Calculated properties

Ti<sub>2</sub>N<sub>2</sub>O in I4/mmm
functional: vdW-DF3-opt1
remark: doubtful
electron effective mass: 0.25 mₑ

PtNiO<sub>4</sub> in C2/m
functional: DFT-LDA
volume: 10.3 Å³/atom

PdSnBi2 in Cmmm, on the lattice of PdSnSb2
functional: DFT-LDA
remark: doubtful
⟨v<sub>F</sub>⟩: 8.950 10⁵ m/s

Cd<sub>2</sub>Zn<sub>3</sub>S<sub>3</sub>Se<sub>2</sub> in Imm2, +3% biaxial strain parallel to (010), zero out-of-plane strain
functional: r²SCAN
static dielectric constant κ: 10.3